Crystal, Symmetry, Theory, Result
AlSbSe3, "Cmc21, orthorhombic", r²SCAN+rVV10, V/N 27.6 Å^3/atom
ordered In0.75Al0.25As, "I-42m, tetragonal", TASK, calculated energy difference ΔEg between the smallest direct and fundamental band gaps in TASK 0.00 eV